According to HSE06, ordered Cd0.75Hg0.25Se0.75Te0.25 (P3m1, #156) has a calculated smallest direct gap of 0.493 eV.

At the GW (G0W0@HSE06) level, ZnCaSi2N4 (I-4, #82) shows a calculated smallest direct gap of 4.981 eV.

According to HISS+SOC, ordered Cd0.5Hg0.5Te (Pmn21, #31) has a calculated smallest direct gap of 0.647 eV.

According to SCAN, Al2BaTe4 (I422, #97) has a calculated smallest direct gap of 2.092 eV.